Simulation summary

monoclinic scandium disilicide [C2/m] was studied in r2SCAN, where its bare intraband plasma frequency ħω_p equals 2.69 eV, its smallest principal Drude plasma energy ħω_p equals 2.46 eV, its lowest volume plasmon energy E_p equals 16.81 eV, its α_s (opaque sample) equals 44 %, its light transmittance τ_v of a 10 nm layer equals 22 % and its spectral width of the hyperbolic regime equals 0.00 eV. filled skutterudite SrRu4P12 was studied in r2SCAN, where its bare intraband plasma frequency ħω_p equals 1.80 eV, its lowest volume plasmon energy E_p equals 19.47 eV, its α_s (opaque sample) equals 61 %, its light transmittance τ_v of a 10 nm layer equals 44 % and its mean imaginary part of the interband dielectric function from 800 to 2500 nm equals 15. tetragonal intermetallic Sc5AgGa4 [P4/mmm] was studied in r2SCAN, where its bare intraband plasma frequency ħω_p equals 2.89 eV, its smallest principal Drude plasma energy ħω_p equals 1.77 eV, its lowest volume plasmon energy E_p equals 13.78 eV, its −ε′/ε″ (633 nm) equals 0.07, its α_s (opaque sample) equals 42 % and its light transmittance τ_v of a 10 nm layer equals 21 %. Within r2SCAN, tetragonal intermetallic La2InAl2 [P4/mbm] is found to have a bare intraband plasma frequency ħω_p of 2.67 eV, a smallest principal Drude plasma energy ħω_p of 2.55 eV, a lowest volume plasmon energy E_p of 12.11 eV, a −ε′/ε″ (633 nm) of 0.21, an α_s (opaque sample) of 41 % and a light transmittance τ_v of a 10 nm layer of 22 %. Within r2SCAN, cubic palladium sulfide (Pd3S4) [Fd-3m] is found to have a bare intraband plasma frequency ħω_p of 1.92 eV, a lowest volume plasmon energy E_p of 4.76 eV, a width of the transparency window above the plasmon of 0.00 eV, a −ε′/ε″ (633 nm) of 0.31, an α_s (opaque sample) of 42 % and a light transmittance τ_v of a 10 nm layer of 28 %. tetragonal intermetallic V4MoRu [P4/mmm] was studied in r2SCAN, where its bare intraband plasma frequency ħω_p equals 5.71 eV, its smallest principal Drude plasma energy ħω_p equals 4.77 eV, its lowest volume plasmon energy E_p equals 10.87 eV, its α_s (opaque sample) equals 35 %, its light transmittance τ_v of a 10 nm layer equals 12 % and its spectral width of the hyperbolic regime equals 0.00 eV. Within r2SCAN, tetragonal barium rhodium palladium silicide (BaRhPdSi2) [I-4m2] is found to have a bare intraband plasma frequency ħω_p of 4.01 eV, a smallest principal Drude plasma energy ħω_p of 2.99 eV, a lowest volume plasmon energy E_p of 11.66 eV, a −ε′/ε″ (633 nm) of 0.54, an α_s (opaque sample) of 46 % and a light transmittance τ_v of a 10 nm layer of 42 %. Within r2SCAN, tetragonal intermetallic ZrPd6Pt2 [P4_2/mnm] is found to have a bare intraband plasma frequency ħω_p of 4.15 eV, a smallest principal Drude plasma energy ħω_p of 3.83 eV, a −ε′/ε″ (633 nm) of 0.18, an α_s (opaque sample) of 35 %, a light transmittance τ_v of a 10 nm layer of 21 % and a spectral width of the hyperbolic regime of 0.00 eV. La3IrGa3Si2 [P-62m] was studied in r2SCAN, where its bare intraband plasma frequency ħω_p equals 2.62 eV, its smallest principal Drude plasma energy ħω_p equals 2.29 eV, its lowest volume plasmon energy E_p equals 13.87 eV, its α_s (opaque sample) equals 48 %, its light transmittance τ_v of a 10 nm layer equals 17 % and its spectral width of the hyperbolic regime equals 0.02 eV. Within r2SCAN, monoclinic intermetallic Mg2NiGa6 [C2/m] is found to have a bare intraband plasma frequency ħω_p of 6.50 eV, a smallest principal Drude plasma energy ħω_p of 5.61 eV, a lowest volume plasmon energy E_p of 14.25 eV, a −ε′/ε″ (633 nm) of 0.56, an α_s (opaque sample) of 26 % and a light transmittance τ_v of a 10 nm layer of 13 %. Cs4NaU3O12 [Im-3m] was studied in r2SCAN, where its bare intraband plasma frequency ħω_p equals 0.66 eV, its lowest volume plasmon energy E_p equals 0.68 eV, its width of the transparency window above the plasmon equals 0.00 eV, its α_s (opaque sample) equals 87 %, its light transmittance τ_v of a 10 nm layer equals 93 % and its mean imaginary part of the interband dielectric function from 800 to 2500 nm equals 1.2. Within r2SCAN, Sc2AuS [Cmcm] is found to have a bare intraband plasma frequency ħω_p of 3.62 eV, a smallest principal Drude plasma energy ħω_p of 1.85 eV, a lowest volume plasmon energy E_p of 11.77 eV, a −ε′/ε″ (633 nm) of 0.24, an α_s (opaque sample) of 46 % and a light transmittance τ_v of a 10 nm layer of 45 %. Within r2SCAN, hexagonal intermetallic Y3Rh2IrIn3 [P-62m] is found to have a bare intraband plasma frequency ħω_p of 3.31 eV, a smallest principal Drude plasma energy ħω_p of 2.79 eV, a lowest volume plasmon energy E_p of 13.30 eV, an α_s (opaque sample) of 41 %, a light transmittance τ_v of a 10 nm layer of 28 % and a spectral width of the hyperbolic regime of 0.00 eV. Within r2SCAN, hexagonal intermetallic LuNi5 [P6/mmm] is found to have a bare intraband plasma frequency ħω_p of 4.59 eV, a smallest principal Drude plasma energy ħω_p of 4.43 eV, a lowest volume plasmon energy E_p of 8.71 eV, a −ε′/ε″ (633 nm) of 0.30, an α_s (opaque sample) of 35 % and a light transmittance τ_v of a 10 nm layer of 23 %. Within r2SCAN, orthorhombic zirconium gold carbide (Zr6AuC4) [Cmcm] is found to have a bare intraband plasma frequency ħω_p of 2.68 eV, a smallest principal Drude plasma energy ħω_p of 1.59 eV, a lowest volume plasmon energy E_p of 16.19 eV, an α_s (opaque sample) of 49 %, a light transmittance τ_v of a 10 nm layer of 33 % and a spectral width of the hyperbolic regime of 0.00 eV. Within r2SCAN, Rh5Sn [C2/m] is found to have a bare intraband plasma frequency ħω_p of 4.19 eV, a smallest principal Drude plasma energy ħω_p of 3.47 eV, a lowest volume plasmon energy E_p of 21.36 eV, a −ε′/ε″ (633 nm) of 0.71, an α_s (opaque sample) of 26 % and a light transmittance τ_v of a 10 nm layer of 16 %. Within r2SCAN, orthorhombic intermetallic LaNi5In7 [Imm2] is found to have a bare intraband plasma frequency ħω_p of 2.68 eV, a smallest principal Drude plasma energy ħω_p of 2.31 eV, a lowest volume plasmon energy E_p of 12.67 eV, an α_s (opaque sample) of 42 %, a light transmittance τ_v of a 10 nm layer of 24 % and a spectral width of the hyperbolic regime of 0.00 eV. Within r2SCAN+rVV10, monoclinic strontium calcium lanthanum selenide (SrCaLa2Se4) [P2/m] is found to have a bare intraband plasma frequency ħω_p of 3.74 eV, a smallest principal Drude plasma energy ħω_p of 3.25 eV, a lowest volume plasmon energy E_p of 1.56 eV, a width of the transparency window above the plasmon of 0.00 eV, an α_s (opaque sample) of 62 % and a light transmittance τ_v of a 10 nm layer of 82 %. Within r2SCAN, orthorhombic La4ZnGeO [Cmcm] is found to have a bare intraband plasma frequency ħω_p of 2.44 eV, a smallest principal Drude plasma energy ħω_p of 2.31 eV, a lowest volume plasmon energy E_p of 9.09 eV, a −ε′/ε″ (633 nm) of 0.19, an α_s (opaque sample) of 47 % and a light transmittance τ_v of a 10 nm layer of 34 %. Mn [I-43m] was studied in r2SCAN, where its bare intraband plasma frequency ħω_p equals 1.29 eV, its lowest volume plasmon energy E_p equals 12.78 eV, its −ε′/ε″ (633 nm) equals 0.00, its α_s (opaque sample) equals 44 %, its light transmittance τ_v of a 10 nm layer equals 27 % and its mean imaginary part of the interband dielectric function from 800 to 2500 nm equals 43. orthorhombic intermetallic BaZnSn2 [Cmcm] was studied in r2SCAN, where its bare intraband plasma frequency ħω_p equals 4.01 eV, its smallest principal Drude plasma energy ħω_p equals 2.07 eV, its lowest volume plasmon energy E_p equals 11.00 eV, its α_s (opaque sample) equals 44 %, its light transmittance τ_v of a 10 nm layer equals 26 % and its spectral width of the hyperbolic regime equals 0.00 eV. orthorhombic barium gold germanide (Ba2Au3Ge) [Pmm2] was studied in r2SCAN, where its bare intraband plasma frequency ħω_p equals 3.22 eV, its smallest principal Drude plasma energy ħω_p equals 2.83 eV, its lowest volume plasmon energy E_p equals 3.21 eV, its width of the transparency window above the plasmon equals 0.00 eV, its −ε′/ε″ (633 nm) equals 0.32 and its α_s (opaque sample) equals 51 %. tetragonal intermetallic NbNi6Ga [P4/mmm] was studied in r2SCAN, where its bare intraband plasma frequency ħω_p equals 2.35 eV, its smallest principal Drude plasma energy ħω_p equals 2.19 eV, its lowest volume plasmon energy E_p equals 16.28 eV, its −ε′/ε″ (633 nm) equals 0.34, its α_s (opaque sample) equals 35 % and its light transmittance τ_v of a 10 nm layer equals 15 %. Within r2SCAN, hexagonal intermetallic LaRh3Sn2 [P6mm] is found to have a bare intraband plasma frequency ħω_p of 4.46 eV, a smallest principal Drude plasma energy ħω_p of 3.25 eV, a lowest volume plasmon energy E_p of 10.92 eV, a −ε′/ε″ (633 nm) of 0.22, an α_s (opaque sample) of 47 % and a light transmittance τ_v of a 10 nm layer of 37 %. tetragonal intermetallic Hf4RhZn [P4/mmm] was studied in r2SCAN, where its bare intraband plasma frequency ħω_p equals 4.01 eV, its smallest principal Drude plasma energy ħω_p equals 2.92 eV, its lowest volume plasmon energy E_p equals 13.64 eV, its α_s (opaque sample) equals 44 %, its light transmittance τ_v of a 10 nm layer equals 20 % and its spectral width of the hyperbolic regime equals 0.00 eV. tetragonal intermetallic Ti5TaSn2 [I4/mmm] was studied in r2SCAN, where its bare intraband plasma frequency ħω_p equals 2.95 eV, its lowest volume plasmon energy E_p equals 17.35 eV, its α_s (opaque sample) equals 45 %, its light transmittance τ_v of a 10 nm layer equals 20 %, its spectral width of the hyperbolic regime equals 0.00 eV and its mean imaginary part of the interband dielectric function from 800 to 2500 nm equals 35. monoclinic lanthanum silver silicide (La3Ag4Si2) [C2/m] was studied in r2SCAN, where its bare intraband plasma frequency ħω_p equals 2.59 eV, its smallest principal Drude plasma energy ħω_p equals 1.86 eV, its lowest volume plasmon energy E_p equals 11.99 eV, its −ε′/ε″ (633 nm) equals 0.13, its α_s (opaque sample) equals 48 % and its light transmittance τ_v of a 10 nm layer equals 33 %. orthorhombic intermetallic YRhPd4 [Cmmm] was studied in r2SCAN, where its bare intraband plasma frequency ħω_p equals 4.98 eV, its smallest principal Drude plasma energy ħω_p equals 3.99 eV, its lowest volume plasmon energy E_p equals 8.51 eV, its −ε′/ε″ (633 nm) equals 0.49, its α_s (opaque sample) equals 33 % and its light transmittance τ_v of a 10 nm layer equals 23 %. Hf2BTe [R-3m] was studied in r2SCAN, where its bare intraband plasma frequency ħω_p equals 4.19 eV, its smallest principal Drude plasma energy ħω_p equals 1.61 eV, its lowest volume plasmon energy E_p equals 18.49 eV, its α_s (opaque sample) equals 54 %, its light transmittance τ_v of a 10 nm layer equals 37 % and its spectral width of the hyperbolic regime equals 0.54 eV. Within r2SCAN, cubic yttrium iridium silicide (Y4Ir7Si6) [Im-3m] is found to have a bare intraband plasma frequency ħω_p of 2.67 eV, a lowest volume plasmon energy E_p of 18.88 eV, an α_s (opaque sample) of 55 %, a light transmittance τ_v of a 10 nm layer of 21 % and a mean imaginary part of the interband dielectric function from 800 to 2500 nm of 12. orthorhombic titanium vanadium boride (Ti3V2B6) [Cmmm] was studied in r2SCAN, where its bare intraband plasma frequency ħω_p equals 4.07 eV, its smallest principal Drude plasma energy ħω_p equals 3.32 eV, its lowest volume plasmon energy E_p equals 22.41 eV, its α_s (opaque sample) equals 47 %, its light transmittance τ_v of a 10 nm layer equals 22 % and its spectral width of the hyperbolic regime equals 0.00 eV. Within r2SCAN+rVV10, trigonal AuSbTe [P3m1] is found to have a bare intraband plasma frequency ħω_p of 6.45 eV, a lowest volume plasmon energy E_p of 16.03 eV, a −ε′/ε″ (633 nm) of 1.4, an α_s (opaque sample) of 17 %, a light transmittance τ_v of a 10 nm layer of 16 % and a spectral width of the hyperbolic regime of 0.00 eV.